Calculated properties

ordered GaTe$_{0.375}$Se$_{0.625}$ (space group Cm, no. 8), two-dimensional structure, 2 layers thick by HISS (remark: doubtful) -> ionization energy 6.2 eV
Ca$_{2}$PN$_{3}$ (space group Cmce, no. 64) by AM05 (remark: doubtful: it includes the strain energy of another functional's geometry) -> energy of formation -1.3 eV/atom
Ruddlesden-Popper ZrBa$_{2}$O$_{4}$ (space group I4/mmm, no. 139), substitutional C impurity at the O site (next to 2 Zr), site fraction 1/20 by DD-r2SCANH (remark: doubtful: differences from other cells or methods may come from unequal k-meshes, smearings or other settings) -> largest spin moment on one atom 1.208 μB
InGa2AlO6 (space group C2/c) by r²SCAN -> energy of formation -2.3 eV/atom
WNbS$_{3}$Se, substitutional Bi impurity at the Se site in a sheet, site fraction 1/6 by r²SCAN (remark: doubtful) -> work function 5.9 eV
MgTe (space group R$\bar{3}$m, no. 166), substitutional Cd impurity at the Mg site, site fraction 1/14 by rVV10 -> substitution energy 1.0 eV
Cd$_{2}$Mg$_{2}$SeTe$_{3}$ (space group Pm, no. 6) by BLYP+D3 -> energy of formation -0.8 eV/atom
BaRbBr$_{3}$ (space group Pmmn, no. 59), substitutional Cs impurity at the Rb site, site fraction 1/6 by LDA (remark: doubtful: it includes the strain energy of another functional's geometry) -> substitution energy -0.2 eV